DFT results

At the rev-vdW-DF2 level, H transfer to the surface, BH₂OC(CH₃)(CHC(CH₃)(O))* → BHOC(CH₃)(CHC(CH₃)(O))* + H*, on Mo(111) (remark: not checked against measurements) shows a reaction energy for separately adsorbed reactants and products of -0.42 eV. At the optB88-vdW//rev-vdW-DF2 level, Ni(CH₂CHCH₂)(CH₂CHCH)(ads) → Ni(CH₂CHCH₂)(ads) + CH₂CHCH(ads) on mixed-terminated (Al/Ni) NiAl(110) (remark: this method puts whole depositions too far uphill) shows a reaction energy for separately adsorbed reactants and products of 0.11 eV.